Simulation summary

An In atom (neighbours O at 2.10, 2.11, 2.28, 2.29 and 2.32 Å; H at 1.90 Å; nearest metal In at 3.00 Å; 1.9 Å from the defect) at an O vacancy holding one H (charge 0; as H on metal; the missing O was bonded to 2 In and 1 Zn; nearest metals In at 1.6 Å, Zn at 2.4 Å, In at 2.4 Å, Ga at 3.0 Å and In at 3.7 Å) in amorphous InGaZnO4 of low density (4.75 g/cm³) was studied in r2SCAN (remark: not checked against measurements; a learned potential made the glass; it may ionize in a larger cell; this method's Ga and In couplings were 30 to 70% too small in two measured radicals; the isotropic part lacks core polarization; this form is never the stable one in HSE06), where its isotropic ¹¹⁵In hyperfine coupling equals 727 MHz, its principal ¹¹⁵In hyperfine value (smallest in size) equals 701 MHz, its principal ¹¹⁵In hyperfine value (middle in size) equals 704 MHz and its principal ¹¹⁵In hyperfine value (largest in size) equals 775 MHz.